First-principles data

Si₃₆N₂₂C₂₈H₅₄ model of a-SiCN:H at 39 at% H, reaction Si-C + HF → Si-F + H-C of one molecule with one Si-C bond, before exposure to the molecule, at one typical 1.89 Å bond joining the target Si (neighbors: 3 N, 1 C) to the leaving C (neighbors: 2 H, 2 Si, angles to this bond 107°, 110° and 115°) / r²SCAN+rVV10 (remark: the glass is a bond-switching model) / atoms-in-molecules (AIM) charge on the Si undergoing attack 3.00 e / AIM charge on the departing carbon atom -1.45 e
non-crystalline Si₂N₂O, reaction Si-O + HF → Si-F + H-O of one molecule with one Si-O bond, at one 1.63 Å bond picked for a low transition state, with the attacked Si bonded to 3 O and 1 N, and the leaving O to 2 Si at an angle of 122° to the bond, before the molecule comes / r²SCAN+rVV10 (remark: a learned potential made the glass) / atoms-in-molecules (AIM) charge on the Si undergoing attack 3.19 e / AIM charge on the departing oxygen atom -1.63 e
SiO₂ (amorphous, low density), reaction Si-O + H2O → Si-OH + H-O of one molecule with one Si-O bond, single representative site in the absence of the molecule, bond length 1.63 Å, bond angle 127° at O, nearest neighbors 4 O for the attacked Si and 2 Si for the leaving O / r²SCAN+rVV10 (remark: the glass is a bond-switching model) / atoms-in-molecules (AIM) charge on the Si undergoing attack 3.26 e / AIM charge on the departing oxygen atom -1.62 e
organosilica glass (SiCOH) with Si:CH3 = 3:2 (model composition Si₂₇C₁₈O₄₅H₅₄), reaction Si-CH3 + H2O → Si-OH + CH4 of one molecule with one Si-CH3 bond, product state for one representative 1.84 Å Si–C bond, attacked Si initially coordinated by 3 O and 1 C, leaving C by 3 H and 1 Si at 110°, 111° and 111° to that bond / r²SCAN+rVV10 (remark: the glass is a bond-switching model) / atoms-in-molecules (AIM) charge on the Si undergoing attack 3.25 e / Bader effective charge of the O atom originating from the molecule -1.46 e
H-free amorphous silicon oxycarbide with 9 at.% C (Si₄₂C₁₀O₆₄ model), reaction Si-O + H2O → Si-OH + H-O of one molecule with one Si-O bond, at the TS for cleavage of one typical Si–O bond (length 1.61 Å, Si–O–Si angle 129°, Si center bound to 4 O, departing O to 2 Si) / r²SCAN+rVV10 (remark: the glass is a bond-switching model; the attacked bond doesn't fully break) / atoms-in-molecules (AIM) charge on the Si undergoing attack 3.27 e / AIM charge on the departing oxygen atom -1.53 e / Bader effective charge of the O atom originating from the molecule -1.38 e / AIM charge on the hydrogen atom being transferred 0.65 e
amorphous silicon nitride with excess silicon and 13 at.% incorporated H (SiN:H, simulated as Si₅₂N₅₆H₁₆), reaction Si-N + HF → Si-F + H-N of one molecule with one Si-N bond, bare site, one typical 1.75 Å bond, target Si with 4 N neighbors, leaving N with 3 Si neighbors, angles to the bond 118° and 127° / r²SCAN+rVV10 (remark: the glass is a bond-switching model) / atoms-in-molecules (AIM) charge on the Si undergoing attack 3.08 e / AIM charge on the departing nitrogen atom -2.30 e
organosilicate glass (SiCOH) with CH3/Si = 1 (Si₂₂C₂₂O₃₃H₆₆ model), reaction Si-O + HBr → Si-Br + H-O of one molecule with one Si-O bond, at one 1.64 Å bond picked for a low transition state, with the attacked Si bonded to O at 1.62, O at 1.64, O at 1.65 and C at 1.84 Å, and the leaving O to 2 Si at an angle of 127° to the bond, before the molecule comes / r²SCAN+rVV10 (remark: the glass is a bond-switching model) / atoms-in-molecules (AIM) charge on the Si undergoing attack 3.14 e / AIM charge on the departing oxygen atom -1.64 e
amorphous SiOCN with 11% H (modelled as Si40O40N18C10H14), reaction Si-O + H2 → Si-H + H-O of one molecule with one Si-O bond, at one 1.63 Å bond picked as typical, with the attacked Si bonded to 2 O, 1 N and 1 C, and the leaving O to 2 Si at an angle of 126° to the bond, at the transition state / r²SCAN+rVV10 (remark: the glass is a bond-switching model; the attacked bond doesn't fully break) / atoms-in-molecules (AIM) charge on the Si undergoing attack 3.00 e / AIM charge on the departing oxygen atom -1.54 e / Bader charge on the attacking H atom of the molecule -0.57 e / AIM charge on the hydrogen atom being transferred 0.51 e
amorphous Si₄₀C₄₄H₆₀ (SiC:H, [H] = 42 at.%), reaction Si-CH3 + HF → Si-F + CH4 of one molecule with one Si-CH3 bond, at one 1.88 Å bond picked for a low transition state, with the attacked Si bonded to 2 C and 2 Si, and the leaving C to 3 H and 1 Si at angles of 108°, 109° and 114° to the bond, in the product / r²SCAN+rVV10 (remark: the glass is a bond-switching model) / atoms-in-molecules (AIM) charge on the Si undergoing attack 1.28 e / Bader effective charge of the F atom originating from the molecule -0.88 e
non-crystalline Si₄O₅N₂, reaction Si-N + H2O → Si-OH + H-N of one molecule with one Si-N bond, at one 1.76 Å bond picked as typical, with the attacked Si bonded to 3 O and 1 N, and the leaving N to 3 Si at angles of 111° and 119° to the bond, with the molecule beside it, before it reacts / r²SCAN+rVV10 (remark: a learned potential made the glass) / atoms-in-molecules (AIM) charge on the Si undergoing attack 3.22 e / AIM charge on the departing nitrogen atom -2.31 e / Bader effective charge of the O atom originating from the molecule -1.23 e / AIM charge on the hydrogen atom being transferred 0.62 e
OH-containing amorphous SiO₂ (OH/Si molar ratio 1/6, cell composition Si₃₆O₇₅H₆), reaction Si-OH + NH3 → Si-NH2 + H2O of one molecule with one Si-OH bond, at one 1.61 Å bond picked for a low transition state, with the attacked Si bonded to 4 O, and the leaving O to 1 H and 1 Si at an angle of 131° to the bond, before the molecule comes / r²SCAN+rVV10 (remark: the glass is a bond-switching model) / atoms-in-molecules (AIM) charge on the Si undergoing attack 3.25 e / AIM charge on the departing oxygen atom -1.50 e
SiBCN glass (H atomic fraction 8%, model stoichiometry Si₂₈B₂₄N₅₄C₈H₁₀), reaction Si-N + H2O → Si-OH + H-N of one molecule with one Si-N bond, at one 1.81 Å bond picked for a low product, with the attacked Si bonded to 4 N, and the leaving N to 2 B and 1 Si at angles of 98° and 110° to the bond, in the product / r²SCAN+rVV10 (remark: the glass is a bond-switching model; the molecule splits at another bond first) / atoms-in-molecules (AIM) charge on the Si undergoing attack 3.12 e / AIM charge on the departing nitrogen atom -1.93 e / Bader effective charge of the O atom originating from the molecule -1.45 e / AIM charge on the hydrogen atom being transferred 0.42 e
PSG with a cation fraction P/(P + Si) of 1/9 (model Si₃₂P₄O₇₄), reaction Si-O + HF → Si-F + H-O of one molecule with one Si-O bond, bare site, one Si–O bond (1.6 Å, Si–O–Si angle 147°) chosen for a low-lying TS, with 4 O around the Si to be attacked and 2 Si around the leaving O / r²SCAN+rVV10 (remark: the glass is a bond-switching model) / atoms-in-molecules (AIM) charge on the Si undergoing attack 3.27 e / AIM charge on the departing oxygen atom -1.63 e